Li2ClBr (P3m1), +2% biaxial strain in the (0001) plane, other dimensions held / revPBE+D3(BJ) / static permittivity: 4.8
tetragonal ordered Sc$_{0.5}$Al$_{0.5}$YN$_2$ (P$\bar{4}$2m, no. 111) / DFT-PBEsol (remark: doubtful) / static permittivity: 12.6
hexagonal Li$_3$Bi (P6$_3$/mmc, no. 194), uniaxially strained by -0.8% along [0001] / DFT-PBE (remark: doubtful) / static permittivity: 14.4
orthorhombic ordered GaP$_{0.5}$As$_{0.5}$ (Pmn2$_1$, no. 31), -1% (001) biaxial strain / DFT (r2SCAN) / static permittivity: 12.2
rhombohedral Na$_2$HCl (R$\bar{3}$m, no. 166), -0.8% (0001) biaxial strain / DFT-PBEsol / static permittivity: 8.6
wurtzite ZnSe, -1% (0001) biaxial strain / DFT-PBE (remark: doubtful) / static permittivity: 10.3; vs measured: unstrained ZnSe (zincblende, F-43m): static permittivity = 9.2
tetragonal ordered Hf$_{0.5}$Zr$_{0.5}$O$_2$ (P$\bar{4}$m2, no. 115), -3% (100) biaxial strain / DFT-PBEsol / static permittivity: 65.6; vs measured: Hf0.5Zr0.5O2 (alloy, Pca21): static permittivity = 36 (10 nm film, 1 kHz, zero bias, oxygen-rich (10 s ozone dose), ferroelectric, small-signal capacitance)
tetragonal ScSnSe$_2$I (I$\bar{4}$m2, no. 119) / DFT-PBE (remark: doubtful) / static permittivity: 34.4
trigonal BeCdZnS$_3$ (P3m1, no. 156) / DFT-PBE / static permittivity: 9.6
orthorhombic CsHClF (Ima2, no. 46) / DFT-PBEsol / static permittivity: 6.6
rhombohedral AuAlO$_2$ (R$\bar{3}$m, no. 166) / DFT-PBE / static permittivity: 12.7
orthorhombic B$_4$P$_2$AsSb (Pmm2, no. 25) / DFT-PBEsol (remark: doubtful) / static permittivity: 10.7
Cs2FBr (R-3m) / DFT (r2SCAN) / static permittivity: 7.1
β-Si$_3$N$_4$, +0.75% (0001) biaxial strain / DFT-PBE / static permittivity: 8.3; vs measured: unstrained Si3N4 (P63/m): static permittivity = 7.9 (ceramic, hot-pressed, at 10 GHz)
zincblende ZnS, (001)-plane biaxial strain: +2.4%, cell clamped out of plane / DFT-PBEsol / static permittivity: 9.6; vs measured: unstrained ZnS (zincblende, F-43m): static permittivity = 8.1
monoclinic ordered Sc$_{0.25}$Ga$_{0.25}$Al$_{0.5}$N (Pm, no. 6), +4.5% (010) biaxial strain / DFT (r2SCAN) / static permittivity: 10.9
cubic CdS (F$\bar{4}$3m, no. 216), (001)-plane biaxial strain: +3%, cell clamped out of plane / DFT-PBE (remark: doubtful) / static permittivity: 11.5; vs measured: unstrained CdS (P63mc): static permittivity = 9.02 (300 K, for shear acoustic mode)
cinnabar-type HgO, +1.5% strain along [1$\bar{1}$00], no Poisson relaxation / PBE+D3(BJ) (remark: doubtful) / static permittivity: 11.7; vs measured: unstrained HgO (Pnma): static permittivity = 12.6 (298 K, red form, at 100 kHz)
MgO (Fm-3m) / DFT-PBEsol / static permittivity: 10.0; vs measured: static permittivity = 9.8 (at 10 GHz)
tetragonal Sr$_2$TiSnO$_6$ (I4/m, no. 87), 6 GPa / DFT-PBE / static permittivity: 28.2
hexagonal LiO (P6$_3$/mmc, no. 194), +1.6% strain along [11$\bar{2}$0], no Poisson relaxation / DFT-PBE / static permittivity: 10.7
trigonal TiSiC$_2$ (P3m1, no. 156) / DFT-PBE (remark: doubtful) / static permittivity: 23.0
orthorhombic ZrSiO$_4$ (Cmmm, no. 65) / DFT (LDA) / static permittivity: 25.6; vs measured: ZrSiO4 (tetragonal, I41/amd): static permittivity = 12
monoclinic Na$_4$B$_2$O$_5$ (C2/c, no. 15), +1% (100) biaxial strain / DFT-PBE / static permittivity: 7.5